First-principles data

Formula & Symmetry & Functional & Calculated E$_{gap}$ [eV] \\
\hline
Sc3Al2GaN6 & P3m1 & hybrid DFT (HSE06) & 3.94 \\